First-principles data

[HSE06 on r2SCAN geometries] amorphous In-Ga-O with In:Ga = 3:1, In atom (bonded to 5 O; 2.69 Å from the defect) at interstitial H (charge +1; as a hydroxyl; nearest metals Ga at 2.4 Å, In at 2.6 Å, In at 2.7 Å, In at 3.4 Å and In at 3.6 Å) (remark: such values missed their lab check, which had only other elements; a learned potential made the glass; the sign means little, as η is near 1): ¹¹⁵In NQCC (C_Q) = 180 MHz
[B2GP-PLYP-D3(BJ)//ωB97X-D3(BJ)] gaseous SO3, name: sulfur trioxide (remark: not checked against measurements; this method's vertical and adiabatic electronic energies are in an impossible order, so at least one is poor): IE_ad = 12.97 eV
[optB88-vdW//rev-vdW-DF2] CH3O(ads) on Mo(110) with an initial EtCp coverage of 2.3 per nm², slab cell with a surface area of 1.75 nm² (remark: the same calculation in rev-vdW-DF2 missed its lab check on clean surfaces): formation energy relative to CH4(g), H2O(g) and H2(g) = -0.21 eV
[r2SCAN] amorphous In-Zn-O with In:Zn = 2:1, O atom (neighbours In at 2.08 Å (which has 6 O), In at 2.08 Å (6 O), In at 2.15 Å (6 O); 3.44 Å from the defect) at an O vacancy holding one H (charge +1; as H on metal; the missing O was bonded to 3 In; nearest metals In at 2.0 Å, In at 2.3 Å, In at 3.4 Å, In at 3.6 Å and In at 3.8 Å) (remark: not checked against measurements; a learned potential made the glass; without the cell's charged background, about 0.2 eV higher per unit of positive charge; with the core hole its sign may differ): O 1s binding energy shift in the initial-state approximation, relative to the O mean in the pristine film = -0.47 eV, initial-state O 1s core-level binding energy shift relative to the same atom in the defect-free structure = -0.16 eV
[r2SCAN with half a core hole] amorphous oxide with a metal composition of In:Ga:Zn = 5:1:6, O atom (of a hydroxyl; neighbours Zn at 2.01 Å (which has 4 O), Zn at 2.08 Å (4 O), Zn at 2.14 Å (5 O); H at 0.974 Å; 0.97 Å from the defect) at interstitial H (charge +1; as a hydroxyl; nearest metals Zn at 2.5 Å, Zn at 2.5 Å, Zn at 2.5 Å, Zn at 2.6 Å and Zn at 2.8 Å), broadening of 1 eV, energy axis shifted so the ZnO peak matches experiment (remark: not checked against measurements; a learned potential made the glass; includes a lasting rearrangement of the glass): O K-edge peak absorption cross section (single peak) = 1.69 Mb
[transition-state theory on HSE06-D3(BJ)//r2SCAN+rVV10 with a ωB97M-V cluster correction] low-cristobalite SiO2(101) carrying 4.9 NH2 per 100 Å², reaction N-H* + WF6 → N-WF5* + HF (first ligand exchange), A_cell = 1.63 nm² (remark: r2SCAN+rVV10 missed its lab check on barriers; the products lie above the transition state; the surface is metastable, as it has a lower form): log10(kf/s⁻¹) at 300 °C starting from the adsorbed pre-reaction complex = 5.9, log10(kf/s⁻¹) at 400 °C starting from the adsorbed pre-reaction complex = 6.9
[r2SCAN] zincblende gallium monoarsenide (space group F-43m, no. 216), Na on the Ga site, lowest-energy configuration for each charge state (remark: the spin is unsure): lowest principal value of the force dipole tensor at defect charge q = 0 (positive when it dilates the crystal) = 4.8 eV, intermediate eigenvalue of the elastic dipole tensor in charge state 0 (positive for lattice expansion) = 5.4 eV, P1 in the 0 charge state (elastic dipole principal values ordered P1 ≥ P2 ≥ P3, positive for dilatation of the crystal) = 8.4 eV
[RPBE-D3//r2SCAN+rVV10] SiMe3(NMe2) adsorbed on fluorinated bixbyite In2O3(111), with 10.1 F per nm², molecular adsorbate, areal density 0.56 nm⁻² (remark: not checked against measurements; one of several forms of this termination): adsorption energy (negative if bound) = -1.19 eV